Simulation summary

Within HSE06 hybrid DFT, Cu3SiS4 (Pmn21) is found to have an E<sub>f</sub> of -0.50 eV/atom.
Within r2SCAN meta-GGA, Ge<sub>4</sub>Zr<sub>5</sub> (#193) is found to have an E<sub>f</sub> of -0.89 eV/atom.
CaCdPd (#62) was studied in r2SCAN meta-GGA, where its E<sub>f</sub> equals -0.63 eV/atom.
In experiments on As4S4 (P21/c), the formation enthalpy is -34.5 kJ/mol for AsS (realgar (α), 298 K). Within r2SCAN+rVV10, realgar (As<sub>4</sub>S<sub>4</sub>) is found to have an E<sub>f</sub> of -0.14 eV/atom.
Measurements on NNb (hexagonal) find a formation enthalpy of -55.9 kcal/mol (298 K). cubic NNb was studied in r2SCAN meta-GGA, where its E<sub>f</sub> equals -1.11 eV/atom.
Within r2SCAN meta-GGA, BiIn<sub>2</sub>O<sub>5</sub> (#15) is found to have an E<sub>f</sub> of -1.47 eV/atom.
Ge<sub>2</sub>Ni<sub>3</sub>Zr (#12) was studied in r2SCAN meta-GGA, where its E<sub>f</sub> equals -0.55 eV/atom.
Within r2SCAN meta-GGA, Al<sub>2</sub>Ge<sub>2</sub>Sr (#164) is found to have an E<sub>f</sub> of -0.49 eV/atom.